When a (110) slab of V5Cr4Zn (space group P4/mmm) (8.2 Å film) is calculated with DFT-r2SCAN, the density of states within about 0.2 eV of the Fermi energy is 0.905 states/eV per atom. We ran optB88-vdW on a (11-20) slab of Ir2Co5 (space group R-3m) (6.5 Å film) and found that its density of states within about 0.2 eV of the Fermi energy is 1.411 states/eV per atom, its spin polarisation of the electronic states near the Fermi level is -30.75 % and its maximum local spin moment is 1.811 μ_B. When Sr2Ag6In (space group P-3m1) is calculated with TM (remark: doubtful), the density of states within about 0.2 eV of the Fermi energy is 0.505 states/eV per atom. We ran HISS on a (010) slab of ordered Hf0.5Ti0.5Ni (space group P2_1/m) (5.9 Å film) and found that its density of states within about 0.2 eV of the Fermi energy is 0.591 states/eV per atom. We ran MVS on MnFeAl (space group P4/nmm) and found that its density of states within about 0.2 eV of the Fermi energy is 0.762 states/eV per atom, its spin polarisation of the electronic states near the Fermi level is -42.78 % and its maximum local spin moment is 2.998 μ_B. When a (010) slab of La3FeAu (space group C2/m) (7.7 Å film) is calculated with DFT-r2SCAN, the density of states within about 0.2 eV of the Fermi energy is 0.991 states/eV per atom, the spin polarisation of the electronic states near the Fermi level is -10.63 % and the maximum local spin moment is 1.707 μ_B. When a (11-20) slab of Ru5Ni3 (space group P3m1) (6.6 Å film) is calculated with DFT-PBEsol, the density of states within about 0.2 eV of the Fermi energy is 1.578 states/eV per atom. When a (001) slab of Ti3Cu2Al4 (space group C2/m) (13.5 Å film) is calculated with DFT (LDA), the density of states within about 0.2 eV of the Fermi energy is 0.599 states/eV per atom. When a (001)-oriented film of Au2SnBi (about 8 Å thick ({10-10} on the underlying hexagonal axes), with In for the outermost Bi) is calculated with DFT (LDA), the density of states within about 0.2 eV of the Fermi energy is 0.466 states/eV per atom. We ran DFT-r2SCAN on a (101) slab of rutile-type tungsten(IV) oxide (4.7 Å film) and found that its density of states within about 0.2 eV of the Fermi energy is 0.182 states/eV per atom. When the (001) surface of HfB (space group Cmcm) (11.2 Å film) is calculated with HISS, the density of states within about 0.2 eV of the Fermi energy is 0.376 states/eV per atom. We ran DFT-HSE06 on a (110) slab of Y4RuNi3 (space group P4/mmm) (7.1 Å film) and found that its density of states within about 0.2 eV of the Fermi energy is 0.660 states/eV per atom. When a sheet of TaPtSe3Te (space group Cm) (3 layers) is calculated with r2SCAN+D3(BJ), the density of states within about 0.2 eV of the Fermi energy is 0.557 states/eV per atom. We ran DFT-HSE06 on a (100) slab of Pt8In (space group I4/mmm) (12.6 Å film) and found that its density of states within about 0.2 eV of the Fermi energy is 0.768 states/eV per atom. When NiZrGeAs (space group P4/nmm) is calculated with DFT-r2SCAN, the density of states within about 0.2 eV of the Fermi energy is 0.798 states/eV per atom. When a (100) film of CaNiCN (about 9 Å thick (on the ordered crystal's own axes)) is calculated with DFT-r2SCAN, the density of states within about 0.2 eV of the Fermi energy is 0.424 states/eV per atom. We ran DFT-HSE06 on a (010) slab of Sc6As5Se (space group C2/m) (11.5 Å film) and found that its density of states within about 0.2 eV of the Fermi energy is 0.232 states/eV per atom. We ran DFT-r2SCAN on a (100) slab of Ti3MoC4 (space group I4/mmm) (4.3 Å film) and found that its density of states within about 0.2 eV of the Fermi energy is 0.386 states/eV per atom. We ran HSEsol on the (100) surface of MgAg8Sn2 (space group C2/m) (14.6 Å film) and found that its density of states within about 0.2 eV of the Fermi energy is 0.244 states/eV per atom. We ran DFT-PBEsol on a (110) slab of Pt5Pd3 (space group P4/mmm) (5.9 Å film) (remark: doubtful) and found that its density of states within about 0.2 eV of the Fermi energy is 1.968 states/eV per atom. We ran DFT-r2SCAN on a (0001)-oriented film of Ti2W3 (about 9 Å thick ({111} on the underlying cubic axes), with Ge for the outermost Ti) and found that its density of states within about 0.2 eV of the Fermi energy is 0.825 states/eV per atom. We ran DFT-HSE06 on a (100) slab of Pt3Au2Cu4 (space group C2/m) (8.0 Å film) and found that its density of states within about 0.2 eV of the Fermi energy is 0.283 states/eV per atom. When a (110) slab of Pt3AuZn4 (space group P4/mmm) (4.0 Å film) is calculated with WC, the density of states within about 0.2 eV of the Fermi energy is 0.389 states/eV per atom. When a (100) slab of CaCu9Cd2 (space group P4/mbm) (4.1 Å film) is calculated with DFT-HSE06, the density of states within about 0.2 eV of the Fermi energy is 0.366 states/eV per atom.